Calculated properties

formula & symmetry & system & method & remark & result \\
\hline
Sc₆Sb₂As₃Te & C2/m & - & HSE12s & - & density of states within about 0.4 eV of the Fermi level 0.215 states/eV per atom \\
HfTe & P4/nmm & Mo substituting for Hf, 1 in 16 & PET-OMat-S (machine-learned potential) & doubtful: it includes the strain energy of another functional's geometry & substitution energy 1.7 eV \\
BaAgO₂ & P4/mmm & Ca_Ba defect, 25% Ca & hybrid DFT (HSE06) & - & density of states within about 0.4 eV of the Fermi level 0.128 states/eV per atom \\
CsCl-type RuSi & Pm-3m & Li substituting for Si, 1 in 16 & PET-OMat-S (machine-learned potential) & - & substitution energy -0.4 eV \\
ordered Zr₀.₈Ti₀.₂In & P4/mmm & - & PET-OMAD-S (machine-learned potential) & - & elastic constant C44 83.56 GPa; Poisson's ratio (Hill average) 0.287; longitudinal speed of sound in a polycrystal 4.473 km/s; transverse speed of sound in a polycrystal 2.445 km/s; elastic Debye temperature 295.9 K \\
La₆C₂BiSb & Fm-3m & - & WC & - & computed band gap 0.0 eV \\
CuAu₅Sn₄(110) slab & I4 & 17.8 Å film & N12 & - & density of states within about 0.2 eV of the Fermi level 0.397 states/eV per atom \\
Hf₄RhPd & Cmmm & - & DFT (r2SCAN) & - & volume 19 Å³/atom \\
Ag₂GeTe₃(010) slab & Imm2 & 13.1 Å film & optB88-vdW & doubtful & work function 5.0 eV \\
SrCuBiS₃(010) slab & P2₁/m & 3.9 Å film & DFT (r2SCAN) & - & computed band gap 1.7 eV \\
Nb₂F₅ & Im-3m & Nbᵢ⁰ defect, 42-atom cell & AM05 & doubtful: the average over energy may be far from the value at the Fermi level itself, and can even change the other way & density of states within about 0.4 eV of the Fermi level 0.140 states/eV per atom \\
hexagonal ditungsten trinitride & - & - & rVV10 & - & formation energy -0.1 eV/atom \\
molybdenum diarsenide & Cmc2₁ & V_As⁰ defect (4-fold site), 36-atom cell, As-rich & DFT (PBEsol) & - & formation energy 2.9 eV \\
TiVW4N6 & Pm & O substituting for N (site 4 of 6), 1 in 12 & DFT (PBEsol) & - & density of states within about 0.4 eV of the Fermi level 0.471 states/eV per atom \\
Hf4Zr3N7 & C2/m & neutral Zr-on-Hf antisite (site 2 of 2), 42-atom cell, from the pure elements & r2SCAN+SOC & doubtful: it includes the strain energy of another functional's geometry & formation energy -0.1 eV \\
BaSiTe₃(001) slab & P-1 & 7.9 Å film & hybrid DFT (HSE06) & - & ionization energy 5.6 eV \\